Calculated properties

Crystal & Symmetry & Functional & Result \\
\hline
trigonal Sr$_3$Mn$_2$FeO$_9$ & P-3m1 & r2SCAN+U & root mean square atomic displacement (Sr, ∥ c, 298 K) 0.076 angstrom; square root of the mean-square displacement (MSD) of Sr along an axis normal to c at 298 K 0.076 angstrom; root mean square atomic displacement (Mn, ∥ c, 298 K) 0.051 angstrom; square root of the mean-square displacement (MSD) of Mn along an axis normal to c at 298 K 0.052 angstrom; root mean square atomic displacement (Fe, ∥ c, 298 K) 0.058 angstrom; square root of the mean-square displacement (MSD) of Fe along an axis normal to c at 298 K 0.058 angstrom \\
orthorhombic LaYSe$_3$ & Pnma & r2SCAN+rVV10 & square root of the a-axis mean-square displacement of La at 298 K 0.085 angstrom; rms displacement of La along the b axis at 298 K 0.074 angstrom; root mean square atomic displacement (La, ∥ c, 298 K) 0.092 angstrom; square root of the a-axis mean-square displacement of Y at 298 K 0.100 angstrom; rms displacement of Y along the b axis at 298 K 0.081 angstrom; root mean square atomic displacement (Y, ∥ c, 298 K) 0.088 angstrom \\